PBE run on (11-20) GaInSbAs surface in No. 160, t_film = 4.4 Å finished: ionization potential = 5.0 eV
PBE run on fluorite-type CoSi2 finished: K0 = 180 GPa; vs measured: CoSi2 (Fm-3m): bulk modulus = 158 GPa (298 K, 660 Å film on Si(100), from fitted C11 and C12, Brillouin scattering)
PET-OMAD-S (machine-learned potential) run on In3GaN4 in No. 215, point defect Zn_Ga, site fraction 1/4 finished: substitution energy = 1.9 eV
r2SCAN run on Sn4Ge7Si in No. 156, neutral point defect V_Sn (site 3 of 4), 36-atom cell, chemical potentials of the pure elements finished: formation energy E_f = 2.5 eV
PBE run on BC2As in Pmm2, neutral H interstitial, under +1% of biaxial strain in the (100) plane, 32-atom cell (remark: doubtful) finished: near-Fermi-level density of states (DOS, window half-width ≈ 0.4 eV) = 0.097 states/eV per atom
r2SCAN run on (001) delta′-Ti2N surface in No. 141, t_film = 8.8 Å (remark: doubtful: it includes the strain energy of another functional's geometry) finished: surface energy γ = 2.0 J/m²
r2SCAN run on (10-10) wurtzite MgO surface, t_film = 11.4 Å (remark: doubtful: it includes the strain energy of another functional's geometry) finished: surface energy γ = 1.5 J/m²; vs measured: MgO (Fm-3m): surface energy = 1.2 J/m² (single crystal, solid-vapour)
PW91 run on (11-20) SiGe surface in No. 166, H-passivated thin film, t = 7.9 Å finished: excess energy per unit surface area vs. the bulk and free H2 molecules = 0.222 J/m²
HSE06@PBE run on Sn3GeSe8 in No. 10, atomically thin sheet, 2L finished: CBM depth below vacuum = 5.3 eV
PET-OMat-S (machine-learned potential) run on (111) γ′-Co3Ta surface, t_film = 6.2 Å finished: surface energy γ = 2.4 J/m²
PBEsol run on AgLiBaGeSe4 in No. 82, neutral point defect Li_i, 32-atom cell, chemical potentials of the pure elements finished: formation energy E_f = -0.4 eV
PBE run on (10-10) Zr2HfN3 surface in No. 164, t_film = 11.1 Å finished: E_vac − EF = 3.3 eV